[DFT-PBE] orthorhombic YSbSe4 (space group Cmc21), under 1.5 GPa pressure: a-axis lattice constant = 5.021 Å, b lattice parameter = 18.21 Å, c-axis length = 7.148 Å, theoretical density = 5.353 g/cc, mean nearest-neighbor separation = 2.734 Å, average nearest-neighbor distance at the 6-coordinate Sb site = 2.731 Å